Calculated properties

According to RPBE on r2SCAN+rVV10 geometries, a w-Al0.67Sc0.33N(0001) capacitor (Pt(111) electrodes, shorted, V = 0) (8 cation planes, ordered alloy with zigzag minority-cation chains, fcc Pt in-plane strained to the film, abrupt interfaces and one domain, metal atoms of the top electrode's first plane replaced by Mo, polarization pointing into the film from the top interface) (remark: not checked against measurements; an electrode reconstructed) has a shift of the top interface's electron barrier from the unmodified interface's of -0.98 eV. At the TASK on r2SCAN+rVV10 geometries level, the short-circuited W(110)/Pca2_1-Hf0.5Zr0.5O2(001)/W(110) heterostructure (8-cation-plane ordered-alloy film, bcc W electrodes strained to the film's in-plane lattice, abrupt monodomain model, P referenced to cubic fluorite, top electrode's interfacial plane replaced by Mo, polarization directed toward the top interface) (remark: not checked against measurements) shows a shift of the top interface's electron barrier from the unmodified interface's of -0.47 eV.